First-principles data

PBE+D3 gives body-centered tetragonal zinc oxide (remark: doubtful) a mean clamped-ion dielectric constant of 4.992. In experiments on ZnO (wurtzite, P63mc), the electronic permittivity is 3.7 (298 K). DFT-PBE gives SrCdPF [P4/nmm] (on the lattice of BaCdPF) (remark: doubtful) a mean clamped-ion dielectric constant of 7.752 and a mean long-wavelength refractive index of 2.784.